formula	system	functional	remark	transition level above valence band of In0.5Ga0.5As (+2/+1) [eV]
regular As-As bond with added NH near the interface of Al2O3 on As-terminated In0.5Ga0.5As(001)	interface 1 (Al2O3 on the upper As-terminated In0.5Ga0.5As(001) face), 1.2 Å into the In0.5Ga0.5As	HISS	one site in one model; one charge is only metastable; a lower structure may be missing; the passivant doesn't stay bonded at the defect; includes a wider rearrangement of the stack; the same calculation in HSE06 missed its lab check	-0.44